First-principles data

MgTe2O5 [#60] by r2SCAN with independent particles and HSE06's gap, at long wavelengths -> IPA birefringence Δn(0) in the static limit 0.073, static refractive index in the independent-particle approximation 2.05
double perovskite Ba2MgMoO6 by r2SCAN+rVV10 with independent particles and HSE06's gap, at long wavelengths -> IPA birefringence Δn(0) in the static limit 0.000, static refractive index in the independent-particle approximation 2.20
LiSr4B3N6 [Im-3m] by r2SCAN with independent particles and HSE06's gap, at long wavelengths -> IPA birefringence Δn(0) in the static limit 0.000, static refractive index in the independent-particle approximation 1.98
cubic rubidium hexaiodostannate(IV) by r2SCAN+rVV10 with independent particles and HSE06's gap, at long wavelengths -> IPA birefringence Δn(0) in the static limit 0.000, static refractive index in the independent-particle approximation 2.18
Cd2(AsO4)F [C2/c] by r2SCAN with independent particles and HSE06's gap, at long wavelengths -> IPA birefringence Δn(0) in the static limit 0.019, static refractive index in the independent-particle approximation 1.76
KCaAs [#129] by r2SCAN+rVV10 with independent particles and r2SCAN+rVV10's gap, at long wavelengths -> IPA birefringence Δn(0) in the static limit 0.049, static refractive index in the independent-particle approximation 2.42
Rb2OTe [#36] by r2SCAN with independent particles and HSE06's gap, at long wavelengths -> IPA birefringence Δn(0) in the static limit 0.048, static refractive index in the independent-particle approximation 1.94
Rb2CuTaS4 [#70] by r2SCAN with independent particles and HSE06's gap, at long wavelengths -> IPA birefringence Δn(0) in the static limit 0.192, static refractive index in the independent-particle approximation 2.10
Ag5Hg4P8Cl5 [#12] by r2SCAN+rVV10 with independent particles and HSE06's gap, at long wavelengths -> IPA birefringence Δn(0) in the static limit 0.214, static refractive index in the independent-particle approximation 2.70
Zn6Ge3Se5S7 [Cm] by r2SCAN with independent particles and HSE06's gap, at long wavelengths -> IPA birefringence Δn(0) in the static limit 0.042, static refractive index in the independent-particle approximation 2.43
Ba3BeO3Te [#194] by r2SCAN with independent particles and HSE06's gap, at long wavelengths -> IPA birefringence Δn(0) in the static limit 0.071, static refractive index in the independent-particle approximation 1.98
HfTi2O3N2 [#63] by r2SCAN with independent particles and HSE06's gap, at long wavelengths -> IPA birefringence Δn(0) in the static limit 0.326, static refractive index in the independent-particle approximation 2.47
Cs2Br5Cl [#11] by r2SCAN+rVV10 with independent particles and HSE06's gap, at long wavelengths -> IPA birefringence Δn(0) in the static limit 0.617, static refractive index in the independent-particle approximation 2.00
KSnAs [#186] by r2SCAN+rVV10 with independent particles and r2SCAN+rVV10's gap, at long wavelengths -> IPA birefringence Δn(0) in the static limit 0.347, static refractive index in the independent-particle approximation 3.11
GeNb2O6 [#9] by r2SCAN with independent particles and HSE06's gap, at long wavelengths -> IPA birefringence Δn(0) in the static limit 0.138, static refractive index in the independent-particle approximation 2.37